Crystal, Case, Method, Remark, H-H distance in the transition state (breaking bond) [Å], Magnitude of the transition state's imaginary frequency (rigid slab) [cm-1], Net Bader charge on the adsorbate in the transition state [e], Zero-point correction to the forward barrier [eV]
decomposition of surface-bound H2 to 2 surface-bound hydrogen atoms on Mo(110) already carrying 10.7 F per nm², surface cell area 1.12 nm², rev-vdW-DF2, the layer has a lower arrangement that the search missed, 1.02, 600, -0.23, -0.08